r2SCAN+rVV10//rev-vdW-DF2 run on Mo(321) slab with a CH₂CHCH₂ adsorbate layer, slab cell with a surface area of 1.11 nm² (remark: a forced packing, past saturation) finished: ΔEf per adsorbate at 8.1 nm^-2 vs. CH₄(g) and H₂(g), mean = 3.06 eV
HSE06 on r2SCAN geometries run on amorphous In-Ga-Zn oxide (In:Ga:Zn = 1:2:1), In atom (bonded to 6 O; 3.58 Å from the defect) at an O vacancy holding two H (charge 0; as two H on metals; the missing O was bonded to 1 Ga and 3 Zn; nearest metals Zn at 1.7 Å, Zn at 1.9 Å, Zn at 1.9 Å, Ga at 2.4 Å and In at 3.5 Å) (remark: such values missed their lab check, which had only other elements; a learned potential made the glass; includes a lasting rearrangement of the glass; the sign means little, as η is near 1) finished: ¹¹⁵In quadrupolar coupling constant C_Q = 217 MHz
r2SCAN+rVV10 run on rutile TiO2, (110) film strained 50% of the way to the lattice of RuO2, space group Cmm2 (remark: not checked against measurements) finished: average distance from Ti to its bonded neighbors = 1.958 Å, shortest Ti–ligand distance = 1.913 Å, effective co-ordination number of titanium = 5.9, maximum titanium offset with respect to its site in the ideal structure = 0.07 Å, maximum oxygen offset with respect to its site in the ideal structure = 0.00 Å
ωB97M-V//r2SCAN+rVV10 run on a-Si₃N₄ slab terminated by NH₂ (4.3 nm⁻²) and NH (4.3 nm⁻²), inhibitor layer of butylamine (bound by BuNH2 → C4H11N*), in-plane cell area 1.16 nm² (remark: r2SCAN+rVV10 missed its lab check on layers' densities and losses; another form might fill its gaps; one patch of a glass that a learned potential made; sensitive to the site; the slab has a lower form) finished: θ_sat, until sites run out or further molecules gain over 0.5 eV less than the first = 1.7 molecules per nm²
r²SCAN run on amorphous In-Ga-Zn oxide (In:Ga:Zn = 5:1:3), O atom (bonded to 3 In and 1 Zn at 1.99 to 2.34 Å), defect-free, quenched sample 4 (remark: such values missed their lab check; a learned potential made the glass) finished: ¹⁷O quadrupolar coupling constant C_Q = -1.87 MHz, electric field gradient asymmetry parameter = 0.88
PBEsol ΔSCF on r2SCAN+rVV10 geometries run on fluorinated wurtzite ZnO(10-10), with 11.9 F per nm², Mo atom (in ClMoO2; bonded to 2 O and Cl, and to O and F of the surface) of reacted MoO2Cl2 (split into ClMoO2 (on F, O and Zn) and Cl (on Zn)), at a coverage of 0.75/nm² (remark: not checked against measurements; the surface is metastable, as it has a lower form; other products may be lower; less sure, as electrons probably drifted into a level that the hole pulls down; functionals disagree widely; less sure for a transition metal in a compound) finished: ΔBE(Mo 3d5/2) vs. Mo bonded to 2 O and 2 Cl in MoO₂Cl₂(g) = -0.52 eV
r2SCAN with spin–orbit coupling + Boltzmann transport with a constant mean free path run on Ti₃AuH₃ (Pm3̄n), r2SCAN lattice parameters and atomic positions (remark: the same calculation in r2SCAN missed its lab check) finished: 295 K Hall concentration (unsigned, from the mean Hall coefficient) = 1.53 ×10²² cm⁻³, Hall mobility at 295 K normalized to a 1 nm mean free path = 2.33 cm²/(V s)
PBE0-D3(BJ)/SMD//B3LYP-D4 with no outer waters run on NH₃ binding to [Cr(NH₃)₃(H₂O)₃]³⁺ in water (giving [Cr(NH₃)₄(H₂O)₂]³⁺ + H₂O) (remark: the same calculation in ωB97M-V/SMD missed its lab check; the method's mean absolute error on like measurements is 8.8 log units) finished: lg K for complex formation at 25 °C = 7.2
ωB97X-D3(BJ) run on gaseous GeClBr2, name: dibromochlorogermyl radical finished: Ge–Cl distance = 2.142 Å, central atom–ligand distance d(Ge–Br) = 2.292 Å, Br–Ge–Br interatomic angle = 109 degrees, Br-Ge-Cl bond angle = 108 degrees
HSE06 ΔSCF run on SiO₂/4H-SiC (polar faces), O atom (bonded to 1 H at 0.96 Å and 1 Si at 1.60 Å with an angle of 120°; 3.9 Å from the defect's centre; 3.4 Å into the amorphous SiO2 from the interface at the Si face (0001) of 4H-SiC) at interstitial H (charge -1; 4.7 Å into the amorphous SiO2 from the interface at the C face (000-1) of 4H-SiC) in a stack (remark: atoms' shifts narrowly missed their lab check; one small model of the interface) finished: O 1s core-level shift with respect to the mean binding energy in the interior of a-SiO₂ without the defect = -1.02 eV
HISS run on an O vacancy near the interface of amorphous HfO2 on amorphous Al2O3, 1.9 Å into the amorphous Al2O3 from interface 2, at a site bonded to 3 Al + 1 Hf (remark: one site in one model; a nearby site is lower; a lower state of another sort isn't counted; not converged with the cell's size; a lower structure may be missing; the same calculation in HSE06 missed its lab check) finished: ε(+2/0) − E_VBM, a-HfO₂ = 4.37 eV
HSE06-D3(BJ)//r2SCAN+rVV10 run on pristine (111) facet of bixbyite-phase In₂O₃, etch step F2(g) → F (on 1 In and 1 O) + F (on 2 In) (F2 breaking its F-F bond), A_cell = 1.78 nm² finished: calculated energy gap Eg of the thin slab with its surface states prior to the reaction = 2.35 eV, highest occupied level of the slab relative to the vacuum level before reaction = -7.22 eV, E_LUMO − E_vac of the slab before reaction = -4.87 eV, calculated Eg of the thin slab with adsorbed products, surface states included = 2.37 eV
LAK on r2SCAN geometries run on amorphous Ga-Zn oxide (Ga:Zn = 5:1), Ga atom (bonded to 4 O; 3.75 Å from the defect) at an O vacancy holding one H (charge -1; as H on metal; the missing O was bonded to 3 Ga; nearest metals Ga at 1.3 Å, Ga at 2.0 Å, Ga at 2.4 Å, Ga at 3.0 Å and Ga at 3.5 Å) (remark: such values missed their lab check; a learned potential made the glass; metals trap two of the electrons, and in HSE06 such forms are almost never as stable as charge +1) finished: C_Q(⁷¹Ga) = -8.5 MHz
harmonic transition-state theory on optB88-vdW//rev-vdW-DF2 run on reaction Cu(Me-amd)* → Cu(CH3NC(CH3)NCH2)* + H* on Al-terminated θ-CuAl2(001), Me-amd: N,N'-dimethylacetamidinate (remark: the same calculation in rev-vdW-DF2 missed its lab check on barriers; the surface itself rearranges) finished: log10 of the forward rate constant in s⁻¹ at 200 °C = 6.0, log10 of the forward rate constant in s⁻¹ at 300 °C = 6.9, log10 of the forward rate constant in s⁻¹ at 400 °C = 7.5, log10 of the reverse reaction rate per site in s⁻¹ at unit coverages and 300 °C = 6.8, base-10 logarithm of the reactive sticking coefficient at 300 °C = 0.0
B3LYP-D4/C-PCM run on second transition state in the aqueous cleavage of the Si-Si bond of SiF3-SiH3 (a cluster model of silicon) by water, 3 further explicit waters, in pure water, associative path; at this point: Si-Si breaks and 3 H transfers finished: length of the Si–Si bond to the leaving group = 3.256 Å, magnitude of the imaginary frequency ν‡ = 163 cm⁻¹
RPBE//rev-vdW-DF2 run on the reaction Al(N(CH3)2)(Cp)* → Al(Cp)* + N(CH3)2* on Al-terminated γ-TiAl(110) finished: barrier height from the adsorbed reactant to the transition state = 0.84 eV
rev-vdW-DF2 run on surface reaction RuF₅* + Al* → RuF₄* + AlF* on the Al-terminated RuAl(100) surface (remark: the saddle is only one stage's, and another may be higher; DFT didn't follow the whole path) finished: ruthenium-fluorine distance in the activated complex (bond being broken) = 1.92 Å, F–Al distance in the transition state, forming bond = 4.93 Å, transition-state imaginary-mode wavenumber with immobile slab atoms, sign dropped = 35 cm⁻¹, net Bader charge of the adsorbate at the transition state = -2.90 e, zero-point energy correction to the forward activation energy = -0.01 eV
transition-state theory with Eckart tunneling on PW6B95-D3(BJ)//ωB97X-D3(BJ) run on the gas-phase oxidative addition Ru(C2H5)Cp(CO) + SiH2Cl2 → Ru(SiH2Cl)(C2H5)CpCl(CO) (remark: the same calculation in ωB97M-V missed its lab check on rates; part of the path wasn't followed, so the barrier may be higher; may be far slower at low pressure) finished: log10 k_HPL at 100 °C (k in cm³/molecule/s) = -17.8, log10 k_HPL at 200 °C (k in cm³/molecule/s) = -17.3, log10 k_HPL at 300 °C (k in cm³/molecule/s) = -17.0, log10 k_HPL at 400 °C (k in cm³/molecule/s) = -16.7
r²SCAN run on TaN (P-6m2), WC-type structure, under a constant hydrostatic pressure of 8 GPa, in tension along [0001], other stresses relaxed, stress and strain counted from the hydrostatic state (remark: past the first instability in r2SCAN) finished: shortest interatomic distance d(Ta–N) at the highest stress for pairs that were neighbours before straining = 2.51 Å, length of the longest original Ta–N bond at the stress maximum = 2.51 Å
RPBE run on (111)-oriented CoSi₂–C–CoSi₂ sandwich with Si-terminated CaF2-structure leads and 3.3 interlayer atoms per nm², bottom layer named first, in-plane close-packed rows parallel, upper lead aligned with lower lead (remark: the same calculation in r2SCAN missed its lab check; an idealized interface; a lower structure may exist) finished: smallest work of separation among the possible fracture planes = 2.53 J/m2
r2SCAN ΔSCF on r2SCAN+rVV10 geometries run on hydroxylated monoclinic HfO2(-111), with 2.3 terminal OH and 2.3 bridging OH per nm², O atom (bonded to H and S; donating an H bond to O) of intact adsorbed MeSO3H, coverage 0.76 per nm² (remark: its lab check passed, but had no case like this; at best metastable, as a reacted form is lower) finished: O 1s core-electron binding energy (CEBE) from the adsorbate-free substrate's vacuum level on a scale anchored to one measured line = 539.86 eV, O 1s core-level shift with respect to the substrate line = 4.65 eV, initial-state component of the O 1s binding energy shift with respect to the substrate line = 3.13 eV, final-state term of ΔEB(O 1s) relative to the substrate peak = 1.52 eV
PBEsol on r2SCAN geometries run on Ti₂AlC (P6₃/mmc), vacancy-mediated Mo diffusion, Al-site substitutional–vacancy pair, vacancy also on the Al site (remark: not checked against measurements; an upper bound; activation energies built on it missed their lab check) finished: migration energy in the (001) plane = 0.87 eV, E_saddle,max (solute hops) − E_min (solute–vacancy pair) = 0.63 eV
ωB97M-V//ωB97X-D3(BJ) run on gas-phase dissociation IrCp2⁺ → IrCp⁺ + Cp (remark: not checked against measurements) finished: E_diss at 0 K = 6.92 eV
r²SCAN run on amorphous InGaZnO₄ with a low mass density of 4.75 g cm⁻³, In atom (bonded to 5 O at 2.08 to 2.18 Å), quenched structure 8, no defects (remark: such values missed their lab check, which had only other elements; a learned potential made the glass) finished: ¹¹⁵In quadrupolar coupling constant C_Q = -147 MHz, electric field gradient asymmetry parameter = 0.67